First-principles data

Calculations on chalcopyrite zinc germanium phosphide (biaxially strained by -1.5% in the (001) plane) with SCAN yield a total energy per atom referenced to zero strain of 4.475 meV atom⁻¹ and an average in-plane stress (tensile positive) of -2.341 GPa.